First-principles data

With r²SCAN, we obtain for the crystalline MgMo/ZrO2 interface (remark: a learned potential made the glass) a work function of the separated electrode of 3.655 eV and an ideal work of separation with unrelaxed surfaces of 2.658 J m⁻².